r2SCAN molecular dynamics gives the recoil ejection of S from the surface of initially bare Cu(110), then modified (added S: 8.4 per nm²) (kick along the outward normal to the S atom, which has 4 S-Cu bonds to the surface and is outermost, 0.72 nm² cell at 0 K, one trajectory after a recoil of 6.292 eV) a height gained by the sulfur atom after 8.74 fs of 0.53 Å, a height gained by the sulfur atom after 18.4 fs of 1.06 Å, a height gained by the sulfur atom after 27.53 fs of 1.50 Å, a height gained by the sulfur atom after 40.1 fs of 2.02 Å, a height gained by the sulfur atom after 54.72 fs of 2.53 Å and a height gained by the sulfur atom after 75.26 fs of 3.07 Å.